Simulation summary

| formula | space group | system | theory | remark | result |
|---|---|---|---|---|---|
| bixbyite indium oxide | - | nitrogen replacing oxygen complexed with gallium replacing indium, charge 0, spin 1/2, on the In site with 6 O at a mean 2.19 Å, about C1 symmetry, nucleus: In with 5 O at 2.10 to 2.22 Å and 1 N at 2.49 Å, 2.49 Å from the atom with the most spin | PBEsol on HSE06 geometries | - | quadrupole coupling eQVzz/h of ¹¹⁵In -117 MHz; net spin on the atom (in its Voronoi cell) 0.014 electrons |
| surface reaction TaNBr4(ads) → TaBr4(ads) + N(ads) on ε-TaN(10-11) with N termination | - | - | RPBE//rev-vdW-DF2 | this method puts whole depositions too far uphill | reaction energy (each species adsorbed separately) 0.32 eV |
| interstitial H near the interface of Si3N4 on Si(111) | - | 3.1 Å into the amorphous Si3N4 from interface 2, bonded to 2 Si at charge +1, bonded to 1 Si at charge -1, Fermi level at the VBM of Si, against H2 molecules | DFT-HSE06 | one site in one model; the H stays a proton, with its electrons on the stack's own atoms; not converged with the cell's size; not checked against measurements | formation energy (charge 0) -0.70 eV |
| Si–N bond-breaking reaction between H3PO4 and SiF3-NHSiH3 (silicon nitride in the cluster approximation) under aqueous conditions | - | associative pathway, 4 additional explicit waters, etchant concentration 1 mol/L | ωB97M-V/SMD//B3LYP-D4 | this method missed its lab check | electronic energy of the first transition state relative to the separated reactants (Si-O forms) -33.5 kJ/mol; electronic energy of the first intermediate relative to the separated reactants (adduct) -61.7 kJ/mol; electronic energy of the second transition state relative to the separated reactants (H transfer) -41.3 kJ/mol; electronic energy of the second intermediate relative to the separated reactants (adduct) -74.5 kJ/mol; electronic energy of the third transition state relative to the separated reactants (Si-O forms) -67.9 kJ/mol; electronic energy of the third intermediate relative to the separated reactants (adduct) -115.0 kJ/mol |
| o-hafnium oxide | No. 29 | fluorine replacing oxygen complexed with fluorine replacing oxygen, charge +1, spin 1/2, on the O site with 3 Hf at a mean 2.10 Å and the O site with 3 Hf at a mean 2.10 Å, about C1 symmetry, nucleus: Hf with 7 O at 2.06 to 2.23 Å, 3.33 Å from the atom with the most spin | DD-PBE0 on HSE06 geometries | this charge is never the stable one; the electron may be partly the host's own | net spin on the atom (in its Voronoi cell) 0.065 electrons |
| OH⁻ attack on a SiH(GeH3)F-GeH3 cluster representing SiGe with Si–Ge bond rupture in aqueous medium | - | associative pathway, 3 additional explicit waters, etchant concentration 1 mol/L | PBE0-D3(BJ)/SMD//B3LYP-D4 | this method missed its lab check; ωB97M-V's barriers for Ge and SiGe are far above those from measured etch rates | Gibbs energy barrier at 25 °C (largest rise from the reactants or any minimum reached first) 34.5 kJ/mol; log10 of the Eyring rate per bond in s⁻¹ (25 °C, 1 mol/L of etchant) 6.7 |
| InGaZnO4 (space group R3m) with 4% W substitution on the In sublattice (4.9×10²⁰ cm⁻³) | - | Ga/Zn layer-ordered crystal, charge-neutral dopants repeated periodically, cell at the pristine-host r2SCAN lattice, dopant site 3m, spin-orbit omitted | DFT-r2SCAN | not checked against measurements; dopant states pin the Fermi level, so the carrier count is an estimate | shift of the valence band edge on doping (aligned at the host's cores) -0.001 eV; spectral weight kept by the valence band edge 99 %; share of the valence band edge on W 0.0 %; spin splitting of the valence band edge (minority minus majority) 0.001 eV; shift of the conduction band edge on doping (aligned at the host's cores) -0.003 eV; spectral weight kept by the conduction band edge 90 % |
| amorphous In-Ga oxide (In:Ga = 1:1) | - | O atom (bonded to 3 Ga at 1.86 to 1.91 Å), defect-free, quenched sample 5 | r2SCAN with semicore states | such values missed their lab check; a learned potential made the glass | quadrupole coupling C_Q of ¹⁷O 6.11 MHz |
| monoclinic gallium oxide | - | titanium replacing gallium complexed with calcium replacing gallium, charge +1, spin 1/2, on the Ga site with 6 O at a mean 2.00 Å and the Ga site with 6 O at a mean 2.00 Å, about C1 symmetry, nucleus: Ga with 4 O at 1.80 to 1.91 Å, 1.91 Å from the atom with the most spin | r2SCAN on HSE06 geometries | - | quadrupole coupling eQVzz/h of ⁶⁹Ga 32.5 MHz; net spin on the atom (in its Voronoi cell) -0.006 electrons |
| HfF4(100) with one added HfF4 unit | - | reaction Hf(Me2amd)2* + F* + H(Me2amd)(g) → Hf(Me2amd)3* + HF(g) (Me2amd = N,N'-dimethylacetamidinate) at the added Hf atom (originally bonded to 6 F), 1.52 nm² cell | HSE06-D3(BJ)//r2SCAN+rVV10 | not checked against measurements; a state may be metastable | reaction energy of the ligand's uptake 0.21 eV |
| amorphous In-Ga oxide (In:Ga = 3:1) | - | O atom (bonded to 1 In and 2 Ga; 3.09 Å from the defect) at an O vacancy holding one H (charge -1; as H on metal; the missing O was bonded to 4 In; nearest metals In at 1.7 Å, In at 2.3 Å, In at 2.4 Å, In at 2.7 Å and In at 3.2 Å) | LAK on r2SCAN geometries | such values missed their lab check; a learned potential made the glass; it may ionize in a larger cell; metals trap two of the electrons, and in HSE06 such forms are almost never as stable as charge +1 | quadrupole coupling C_Q of ¹⁷O 4.78 MHz |
| alpha-alumina | No. 167 | zirconium replacing aluminum complexed with silicon replacing aluminum, charge +1, spin 1/2, about C1 symmetry, nucleus: Al with 6 O at 1.84 to 1.98 Å, 3.57 Å from the atom with the most spin | DD-PBE0 on HSE06 geometries | this charge is never the stable one; the isotropic part lacks core polarization | isotropic ²⁷Al hyperfine coupling a 8.01 MHz; axial ²⁷Al hyperfine coupling b (A∥ = a + 2b) 0.73 MHz |
| [Sc(NH2OH)(H2O)6]³⁺ ⇌ [Sc(NH2O)(H2O)5]²⁺ + H2O + H⁺ (aq) | - | ligand, in any protonation state: hydroxylamine | ωB97M-V/SMD//B3LYP-D4 with 12 explicit outer waters | this method missed its lab check; the method's mean absolute error on like measurements is 1.6 log units; a structure keeps a stray imaginary mode | pKa at 25 °C 3.2; standard Gibbs energy of reaction at 25 °C 18.1 kJ/mol |
| post-reaction complex of the ligand exchange SiHCl3 + In(CH3)3 → SiHCl2CH3 + In(CH3)2Cl in the gas phase | - | singlet state | PW6B95-D3(BJ)//ωB97X-D3(BJ) | not checked against measurements | enthalpy at 298 K relative to the separated reactants -118.5 kJ/mol |
| Ni3Al (trinickel aluminide) | No. 221 | P trapped at a vacancy of Al, P at a site neighboring 12 Ni | DFT-r2SCAN | run without spin, though r2SCAN would give the crystal moments | Bader charge of P -0.29 e; Bader volume of P 12.8 Å³ |
| monoclinic zirconia | No. 14 | nitrogen replacing oxygen complexed with nitrogen replacing oxygen, charge +2, spin 1, on the O site with 3 Zr at a mean 2.09 Å and the O site with 3 Zr at a mean 2.09 Å, about C1 symmetry | PBEsol on HSE06 geometries | the ground state is unsure | net spin on all the N atoms 1.46 electrons; net spin on all the O atoms 0.26 electrons; net spin on all the Zr atoms 0.28 electrons |
| bilayer van der Waals heterostructure of CdCl2 on SnSe2 with parallel AbC BcA stacking | - | atomic planes listed from the bottom, A/B/C for anions, layers strained to share one in-plane unit cell | r2SCAN+rVV10 | not checked against measurements | valence band maximum relative to the vacuum above (at 0.25 of the way from Γ to M) -6.287 eV; share of the valence band maximum on layer 1 from the bottom 100 %; share of the valence band maximum on layer 2 from the bottom 0.00 %; conduction band minimum relative to the vacuum above (at M) -5.202 eV; share of the conduction band minimum on layer 1 from the bottom 99 %; share of the conduction band minimum on layer 2 from the bottom 1 % |
| amorphous In-Ga oxide (In:Ga = 2:1) | - | In atom (bonded to 6 O; 2.68 Å from the defect) at interstitial H (charge -1; as a hydroxyl; nearest metals In at 2.5 Å, In at 2.7 Å, In at 2.7 Å, In at 2.7 Å and In at 2.8 Å) | HSE06 on r2SCAN geometries | such values missed their lab check, which had only other elements; a learned potential made the glass; metals trap two of the electrons, and in HSE06 such forms are almost never as stable as charge +1; includes a lasting rearrangement of the glass | quadrupole coupling C_Q of ¹¹⁵In 207 MHz |
| zircon (ZrSiO4) | - | vacancy on the oxygen sublattice complexed with phosphorus replacing silicon, spin-1/2 center with charge 0, near-Cs symmetry | DFT-HSE06 | - | net spin on all the O atoms 0.22 electrons; net spin on all the P atoms 0.10 electrons; net spin on all the Si atoms 0.01 electrons; net spin on all the Zr atoms 0.66 electrons |
| F–H bond scission of HF* to F* + H* over Ir(100) | - | - | rev-vdW-DF2 | not checked against measurements | reaction energy (each species adsorbed separately) -0.46 eV |
| CH2OH on Ru(0001) in the presence of preadsorbed Cp (1.9 × 10¹⁴ cm⁻²) | - | 1.59 nm² of surface per periodic cell | rev-vdW-DF2 | - | net Bader charge on the adsorbate -0.32 e; work function change on adsorption -0.12 eV; highest harmonic wavenumber of the adsorbate 3417 cm-1 |
| AlN (aluminum nitride) | - | carbon replacing nitrogen complexed with boron replacing aluminum, charge +2, spin 1/2, about Cs symmetry, nucleus: Al with 4 N at 1.86 to 2.02 Å, 3.13 Å from the atom with the most spin, mean of 2 alike | DD-PBE0 on HSE06 geometries | the isotropic part lacks core polarization | isotropic ²⁷Al hyperfine coupling a 34.0 MHz; axial ²⁷Al hyperfine coupling b (A∥ = a + 2b) 3.36 MHz |
| TiSi2 (titanium disilicide) | No. 63 | vacancy on the titanium sublattice complexed with carbon in an interstitial position, in a hole beside the vacant site | DFT-r2SCAN | - | relaxation volume (216-site supercell) 5.0 Å³; distance from the defect atom to the nearest Si atom 1.88 Å; distance from the C defect atom to the center of the vacant site 2.83 Å; Bader charge of the C defect atom -2.60 e |
| amorphous SiO2 with one OH group per six Si atoms (Si36O75H6 model) | - | one Cl2 molecule, at one cell's bottleneck, in a ring of 10 Si and 10 O atoms, centred 1.65 Å from the nearest atom of the undisturbed glass, closest contact Cl to H 2.58 Å | r2SCAN+rVV10 | not checked against measurements; the glass is a bond-switching model | barrier to permeation (highest point of the easiest path through the glass, relative to the free gas) 1.19 eV; barrier to diffusion (highest point of the easiest path through the glass, relative to the lowest site) 1.79 eV; zero-point correction to the barrier to permeation 0.04 eV |
| NiGe (nickel germanide) | No. 62 | MnP-type phase, lattice parameters b < a < c, shear deformation in the (010)[001] system with relaxation of the other stresses | DFT-r2SCAN | - | shortest Ni-Ni distance (among the unstrained crystal's neighbours, at the highest stress) 2.68 Å; longest Ni-Ni distance (among the unstrained crystal's neighbours, at the highest stress) 3.08 Å; shortest Ni-Ge distance (among the unstrained crystal's neighbours, at the highest stress) 2.33 Å; longest Ni-Ge distance (among the unstrained crystal's neighbours, at the highest stress) 2.48 Å |
| Ni (nickel) | No. 225 | open step along [11-2] on the (111) surface, obtained from the unreconstructed stepped (243) surface with single-layer steps and 7.3 Å terraces | r2SCAN+rVV10 on rescaled PBEsol geometries | such dipoles came out smaller than the few measured ones | step dipole moment per period (positive if it lowers the work function) 0.292 D |
| gas-phase electron-impact dissociative ionization of AlCl3·py to neutral AlCl2·py + Cl⁺, with 2 electrons outgoing | - | py: pyridine | CCSD(T)//ωB97X-D3(BJ) | not checked against measurements | thermochemical threshold energy at 0 K 18.26 eV |
| amorphous SiO2 with 4.1 OH per nm² | - | band of the N-C stretch of CH2 bonded to C and N (mixed with the N-C stretch of CH3 bonded to N; 2 modes per cell) at the reacting site after the step O-H* + O-Hf(NEtMe)3* → (O)2Hf(NEtMe)2* + HNEtMe (earlier: Hf(NEtMe)4 binds at O-H and loses NEtMe as HNEtMe), 1.5 nm² cell | r2SCAN+rVV10 | such values missed their lab check in r2SCAN+rVV10; one small patch, and a learned potential made the glass; the product may have lower forms | harmonic wavenumber of the band's lowest mode 1163 cm-1; harmonic wavenumber of the band's highest mode 1181 cm-1; harmonic wavenumber (as seen by a field normal to the surface) 1180 cm-1; harmonic wavenumber (as seen by a field parallel to the surface) 1169 cm-1 |
| Ni2Si | Pnma | Al migration by the vacancy mechanism, on Ni's site, paired with a vacancy of Ni, axes b < a < c | RPBE on r2SCAN geometries | not checked against measurements; activation energies built on it missed their lab check | migration barrier (along [100]) 1.23 eV; upper bound on the migration barrier (in all three dimensions) 1.40 eV; top of the highest hop in which the guest moves (above the lowest guest-vacancy pair) 0.98 eV |
| the reaction Al(CH3)2Cl* → Al(CH3)2* + Cl* on Al/Sc-terminated Al3Sc(111) precovered with 8.6 CH3 per nm² | - | 1.16 nm² cell | harmonic transition-state theory on optB88-vdW//rev-vdW-DF2 | the same calculation in rev-vdW-DF2 missed its lab check on clean surfaces' barriers; may be too fast, as any rise to the separated fragments isn't counted | log10 of the forward rate constant in s⁻¹ (200 °C) -3.7; log10 of the forward rate constant in s⁻¹ (300 °C) -1.1; log10 of the forward rate constant in s⁻¹ (400 °C) 0.8; log10 of the reaction probability per collision from the gas (300 °C, if the layer doesn't block it) -11.7 |
| GaN (10-10) slab with every top Ga bonded to one NH2 and every top N to one H, plus 2.0 adsorbed HF per nm² | - | simulation cell with a 0.99 nm² cross-section parallel to the surface | r2SCAN+rVV10 | - | mean Bader charge (added H bonded to 1 N) 0.34 e; mean H-N bond length (added H bonded to 1 N) 1.015 Å |
| NiAl (nickel monoaluminide) | No. 221 | dissolved Ir, chemical potentials bounded by the elemental phases or spontaneous vacancy formation, competing compounds not considered | optB86b-vdW on r2SCAN geometries | the same calculation in r2SCAN missed its lab check; this route is in doubt | equilibrium activation energy of diffusion by Al vacancies, from its most stable site (Ni-rich) 3.00 eV; equilibrium activation energy of diffusion by Al vacancies, from its most stable site (Al-rich) 6.19 eV |